DFT results

reaction WOCl4(g) + SiHCl3(g) → WO(SiCl3)Cl3(g) + HCl(g)
functional: ωB97M-V//ωB97X-D3(BJ)
Eckart transmission coefficient for the highest-energy transition state at 100 °C: 1.5
Eckart transmission coefficient for the highest-energy transition state at 200 °C: 1.3
Eckart transmission coefficient for the highest-energy transition state at 300 °C: 1.2
Eckart transmission coefficient for the highest-energy transition state at 400 °C: 1.1

gas-phase reaction NH3 + SiCl(OSiH3)3 → HCl + Si(NH2)(OSiH3)3, second reactant: a molecular model of a chloride; surface modeled: silica
functional: ωB97M-V//ωB97X-D3(BJ)
Eckart transmission coefficient for the highest-energy transition state at 100 °C: 1
Eckart transmission coefficient for the highest-energy transition state at 200 °C: 1
Eckart transmission coefficient for the highest-energy transition state at 300 °C: 1
Eckart transmission coefficient for the highest-energy transition state at 400 °C: 1

gas-phase silylation Rh(C2H4)2(acac) + SiH4 → Rh(C2H4)2(SiH3) + Hacac, Hacac: acetylacetone (enol), acac: acetylacetonate
functional: ωB97M-V//ωB97X-D3(BJ)
Eckart transmission coefficient for the highest-energy transition state at 100 °C: 1.1
Eckart transmission coefficient for the highest-energy transition state at 200 °C: 1
Eckart transmission coefficient for the highest-energy transition state at 300 °C: 1
Eckart transmission coefficient for the highest-energy transition state at 400 °C: 1

gas-phase ligand exchange Pt(MeCp)(CH3)3 + AlCl3 → Pt(CH3)3Cl + Al(MeCp)Cl2
functional: ωB97M-V//ωB97X-D3(BJ)
Eckart transmission coefficient for the highest-energy transition state at 100 °C: 1
Eckart transmission coefficient for the highest-energy transition state at 200 °C: 1
Eckart transmission coefficient for the highest-energy transition state at 300 °C: 1
Eckart transmission coefficient for the highest-energy transition state at 400 °C: 1

the gas-phase oxidative addition Rh(acac) + N2H4 → Rh(acac)(NH2)2, acac: acetylacetonate
functional: ωB97M-V//ωB97X-D3(BJ)
Eckart transmission coefficient for the highest-energy transition state at 100 °C: 1.8
Eckart transmission coefficient for the highest-energy transition state at 200 °C: 1.4
Eckart transmission coefficient for the highest-energy transition state at 300 °C: 1.3
Eckart transmission coefficient for the highest-energy transition state at 400 °C: 1.2

the gas-phase silylation IrCp(CO)2 + SiH4 → Ir(SiH3)(CO)2 + CpH
functional: ωB97M-V//ωB97X-D3(BJ)
Eckart transmission coefficient for the highest-energy transition state at 100 °C: 1
Eckart transmission coefficient for the highest-energy transition state at 200 °C: 1
Eckart transmission coefficient for the highest-energy transition state at 300 °C: 1
Eckart transmission coefficient for the highest-energy transition state at 400 °C: 1

gas-phase reaction Si(CH3)3(N(CH3)2) + cyclo[NHSiH2NHSiH2] → Si(CH3)3(NHSiH2NHSiH2N(CH3)2), second reactant: a molecular model of a silazane ring of two Si; surface modeled: silicon nitride
functional: ωB97M-V//ωB97X-D3(BJ)
Eckart transmission coefficient for the highest-energy transition state at 100 °C: 1
Eckart transmission coefficient for the highest-energy transition state at 200 °C: 1
Eckart transmission coefficient for the highest-energy transition state at 300 °C: 1
Eckart transmission coefficient for the highest-energy transition state at 400 °C: 1

bimolecular oxidative-addition reaction between Ru(CO)4(g) and H2O(g) producing RuH(OH)(CO)4(g)
functional: ωB97M-V//ωB97X-D3(BJ)
Eckart transmission coefficient for the highest-energy transition state at 100 °C: 4.5
Eckart transmission coefficient for the highest-energy transition state at 200 °C: 2.3
Eckart transmission coefficient for the highest-energy transition state at 300 °C: 1.8
Eckart transmission coefficient for the highest-energy transition state at 400 °C: 1.5

gas-phase protolysis Rh(acac)3 + HI → Rh(acac)2I + Hacac, Hacac: acetylacetone (enol), acac: acetylacetonate
functional: ωB97M-V//ωB97X-D3(BJ)
Eckart transmission coefficient for the highest-energy transition state at 100 °C: 1
Eckart transmission coefficient for the highest-energy transition state at 200 °C: 1
Eckart transmission coefficient for the highest-energy transition state at 300 °C: 1
Eckart transmission coefficient for the highest-energy transition state at 400 °C: 1

gas-phase oxidative addition Ru(cod)(CO)2 + NH3 → RuH(NH2)(cod)(CO)2, cod: 1,5-cyclooctadiene
functional: ωB97M-V//ωB97X-D3(BJ)
Eckart transmission coefficient for the highest-energy transition state at 100 °C: 4.1
Eckart transmission coefficient for the highest-energy transition state at 200 °C: 2.3
Eckart transmission coefficient for the highest-energy transition state at 300 °C: 1.7
Eckart transmission coefficient for the highest-energy transition state at 400 °C: 1.5

gas-phase protolysis Pt(CH3)3Cp + HCl → Pt(CH3)2CpCl + CH4
functional: ωB97M-V//ωB97X-D3(BJ)
Eckart transmission coefficient for the highest-energy transition state at 100 °C: 1.1
Eckart transmission coefficient for the highest-energy transition state at 200 °C: 1.1
Eckart transmission coefficient for the highest-energy transition state at 300 °C: 1
Eckart transmission coefficient for the highest-energy transition state at 400 °C: 1

gas-phase reaction Si(CH3)3(N(CH3)2) + Si(OH)(OSiH3)3 → Si(OH)(CH3)3 + Si(OSiH3)3(N(CH3)2), second reactant: a molecular model of a lone silanol; surface modeled: silica
functional: ωB97M-V//ωB97X-D3(BJ)
Eckart transmission coefficient for the highest-energy transition state at 100 °C: 1
Eckart transmission coefficient for the highest-energy transition state at 200 °C: 1
Eckart transmission coefficient for the highest-energy transition state at 300 °C: 1
Eckart transmission coefficient for the highest-energy transition state at 400 °C: 1

gas-phase ligand-exchange reaction Pt(CH2CHCH2)2 + AlCl3 → Pt(CH2CHCH2)Cl + Al(CH2CHCH2)Cl2
functional: ωB97M-V//ωB97X-D3(BJ)
Eckart transmission coefficient for the highest-energy transition state at 100 °C: 1
Eckart transmission coefficient for the highest-energy transition state at 200 °C: 1
Eckart transmission coefficient for the highest-energy transition state at 300 °C: 1
Eckart transmission coefficient for the highest-energy transition state at 400 °C: 1

the gas-phase abstraction SiHCl3 + CF3 → SiCl3 + CHF3
functional: ωB97M-V//ωB97X-D3(BJ)
Eckart transmission coefficient for the highest-energy transition state at 100 °C: 2.2
Eckart transmission coefficient for the highest-energy transition state at 200 °C: 1.7
Eckart transmission coefficient for the highest-energy transition state at 300 °C: 1.4
Eckart transmission coefficient for the highest-energy transition state at 400 °C: 1.3

gas-phase reaction HfCpCl3 + Si(OOH)(OSiH3)3 → Hf(OOSi(OSiH3)3)CpCl2 + HCl, second reactant: a molecular model of a hydroperoxide; surface modeled: silica
functional: ωB97M-V//ωB97X-D3(BJ)
remark: another of the model's groups binds in the highest saddle, which may lie too low
Eckart transmission coefficient for the highest-energy transition state at 100 °C: 1
Eckart transmission coefficient for the highest-energy transition state at 200 °C: 1
Eckart transmission coefficient for the highest-energy transition state at 300 °C: 1
Eckart transmission coefficient for the highest-energy transition state at 400 °C: 1

the gas-phase insertion Si(CH3)3(N(CH3)2) + SiCl2 → CH3N(CH3)Si(CH3)2SiCl2CH3
functional: ωB97M-V//ωB97X-D3(BJ)
Eckart transmission coefficient for the highest-energy transition state at 100 °C: 1.1
Eckart transmission coefficient for the highest-energy transition state at 200 °C: 1
Eckart transmission coefficient for the highest-energy transition state at 300 °C: 1
Eckart transmission coefficient for the highest-energy transition state at 400 °C: 1

gas-phase reaction HfCpCl3 + Si(OH)(NH2)3 → Hf(OSi(NH2)3)CpCl2 + HCl, second reactant: a molecular model of a silanol on nitride; surface modeled: silicon nitride
functional: ωB97M-V//ωB97X-D3(BJ)
remark: another of the model's groups binds in the highest saddle, which may lie too low
Eckart transmission coefficient for the highest-energy transition state at 100 °C: 1
Eckart transmission coefficient for the highest-energy transition state at 200 °C: 1
Eckart transmission coefficient for the highest-energy transition state at 300 °C: 1
Eckart transmission coefficient for the highest-energy transition state at 400 °C: 1

gas-phase ligand exchange Rh(CH2CHCHCH2)Cp + AlH3 → RhH(CH2CHCHCH2) + AlH2Cp
functional: ωB97M-V//ωB97X-D3(BJ)
Eckart transmission coefficient for the highest-energy transition state at 100 °C: 1
Eckart transmission coefficient for the highest-energy transition state at 200 °C: 1
Eckart transmission coefficient for the highest-energy transition state at 300 °C: 1
Eckart transmission coefficient for the highest-energy transition state at 400 °C: 1

the gas-phase abstraction HfI4 + H → HfI3 + HI
functional: ωB97M-V//ωB97X-D3(BJ)
Eckart transmission coefficient for the highest-energy transition state at 100 °C: 1
Eckart transmission coefficient for the highest-energy transition state at 200 °C: 1
Eckart transmission coefficient for the highest-energy transition state at 300 °C: 1
Eckart transmission coefficient for the highest-energy transition state at 400 °C: 1

gas-phase ligand-exchange reaction TiF4 + Al(C2H5)3 → Ti(C2H5)F3 + Al(C2H5)2F
functional: ωB97M-V//ωB97X-D3(BJ)
Eckart transmission coefficient for the highest-energy transition state at 100 °C: 1
Eckart transmission coefficient for the highest-energy transition state at 200 °C: 1
Eckart transmission coefficient for the highest-energy transition state at 300 °C: 1
Eckart transmission coefficient for the highest-energy transition state at 400 °C: 1

gas-phase ligand exchange SiHCl3 + Al(N(CH3)2)3 → SiCl3N(CH3)2 + AlH(N(CH3)2)2
functional: ωB97M-V//ωB97X-D3(BJ)
Eckart transmission coefficient for the highest-energy transition state at 100 °C: 1
Eckart transmission coefficient for the highest-energy transition state at 200 °C: 1
Eckart transmission coefficient for the highest-energy transition state at 300 °C: 1
Eckart transmission coefficient for the highest-energy transition state at 400 °C: 1

SiHCl3 + (CH3)2NNH2 → SiCl3NHN(CH3)2 + H2 (gas-phase protonolysis)
functional: ωB97M-V//ωB97X-D3(BJ)
Eckart transmission coefficient for the highest-energy transition state at 100 °C: 7.7
Eckart transmission coefficient for the highest-energy transition state at 200 °C: 2.9
Eckart transmission coefficient for the highest-energy transition state at 300 °C: 2
Eckart transmission coefficient for the highest-energy transition state at 400 °C: 1.6

vapor-phase abstraction reaction of PtCl2(CO)2 with hydrogen atoms producing PtCl(CO)2 and HCl
functional: ωB97M-V//ωB97X-D3(BJ)
Eckart transmission coefficient for the highest-energy transition state at 100 °C: 1
Eckart transmission coefficient for the highest-energy transition state at 200 °C: 1
Eckart transmission coefficient for the highest-energy transition state at 300 °C: 1
Eckart transmission coefficient for the highest-energy transition state at 400 °C: 1

gas-phase reaction Mo(MeCp)(CO)(NO) + cyclo[NHSiH2NHSiH2] → MoH(cyclo[NSiH2NHSiH2])(MeCp)(CO)(NO), second reactant: a molecular model of a silazane ring of two Si; surface modeled: silicon nitride
functional: ωB97M-V//ωB97X-D3(BJ)
Eckart transmission coefficient for the highest-energy transition state at 100 °C: 1
Eckart transmission coefficient for the highest-energy transition state at 200 °C: 1
Eckart transmission coefficient for the highest-energy transition state at 300 °C: 1
Eckart transmission coefficient for the highest-energy transition state at 400 °C: 1

reaction SnCl4(g) + SiH2Cl2(g) → Sn(SiHCl2)Cl3(g) + HCl(g)
functional: ωB97M-V//ωB97X-D3(BJ)
Eckart transmission coefficient for the highest-energy transition state at 100 °C: 4
Eckart transmission coefficient for the highest-energy transition state at 200 °C: 2.2
Eckart transmission coefficient for the highest-energy transition state at 300 °C: 1.7
Eckart transmission coefficient for the highest-energy transition state at 400 °C: 1.4

protonolysis reaction TiF4 + HN(CH3)2 → Ti(N(CH3)2)F3 + HF in the gas phase
functional: ωB97M-V//ωB97X-D3(BJ)
Eckart transmission coefficient for the highest-energy transition state at 100 °C: 1
Eckart transmission coefficient for the highest-energy transition state at 200 °C: 1
Eckart transmission coefficient for the highest-energy transition state at 300 °C: 1
Eckart transmission coefficient for the highest-energy transition state at 400 °C: 1

addition WO2Cl2(g) + H2(g) → W(OH)2Cl2(g)
functional: ωB97M-V//ωB97X-D3(BJ)
Eckart-barrier tunneling enhancement factor at the highest saddle point of the singlet route at 100 °C: 580
Eckart-barrier tunneling enhancement factor at the highest saddle point of the singlet route at 200 °C: 14
Eckart-barrier tunneling enhancement factor at the highest saddle point of the singlet route at 300 °C: 4.5
Eckart-barrier tunneling enhancement factor at the highest saddle point of the singlet route at 400 °C: 2.7

the gas-phase reaction Si(CH3)3(OCH3) + Si(NH2)4 → Si(CH3)3(NH2) + Si(NH2)3(OCH3), second reactant: a molecular model of an amino group; surface modeled: silicon nitride
functional: ωB97M-V//ωB97X-D3(BJ)
Eckart transmission coefficient for the highest-energy transition state at 100 °C: 1
Eckart transmission coefficient for the highest-energy transition state at 200 °C: 1
Eckart transmission coefficient for the highest-energy transition state at 300 °C: 1
Eckart transmission coefficient for the highest-energy transition state at 400 °C: 1

gas-phase abstraction Ru(cymene)(tmm) + OH → Ru(cyclo[C(CH(CH3)2)CHCHC(CH2)CHCH])(tmm) + H2O, cymene: p-cymene, tmm: trimethylenemethane
functional: ωB97M-V//ωB97X-D3(BJ)
Eckart transmission coefficient for the highest-energy transition state at 100 °C: 1
Eckart transmission coefficient for the highest-energy transition state at 200 °C: 1
Eckart transmission coefficient for the highest-energy transition state at 300 °C: 1
Eckart transmission coefficient for the highest-energy transition state at 400 °C: 1

the gas-phase ligand exchange Hf(CH3O)4 + Si2H6 → HfH(CH3O)3 + CH3OSiH2SiH3
functional: ωB97M-V//ωB97X-D3(BJ)
Eckart transmission coefficient for the highest-energy transition state at 100 °C: 1
Eckart transmission coefficient for the highest-energy transition state at 200 °C: 1
Eckart transmission coefficient for the highest-energy transition state at 300 °C: 1
Eckart transmission coefficient for the highest-energy transition state at 400 °C: 1

the gas-phase reaction Si(CH3)3(OCH3) + cyclo[OSiH2OSiH2] → Si(CH3)3(OSiH2OSiH2OCH3), second reactant: a molecular model of a siloxane ring of two Si; surface modeled: silica
functional: ωB97M-V//ωB97X-D3(BJ)
Eckart transmission coefficient for the highest-energy transition state at 100 °C: 1
Eckart transmission coefficient for the highest-energy transition state at 200 °C: 1
Eckart transmission coefficient for the highest-energy transition state at 300 °C: 1
Eckart transmission coefficient for the highest-energy transition state at 400 °C: 1

gas-phase silylation Ir(MeCp)(cod) + SiH4 → Ir(SiH3)(cod) + MeCpH, MeCpH: 1-methylcyclopentadiene, cod: 1,5-cyclooctadiene
functional: ωB97M-V//ωB97X-D3(BJ)
Eckart transmission coefficient for the highest-energy transition state at 100 °C: 1
Eckart transmission coefficient for the highest-energy transition state at 200 °C: 1
Eckart transmission coefficient for the highest-energy transition state at 300 °C: 1
Eckart transmission coefficient for the highest-energy transition state at 400 °C: 1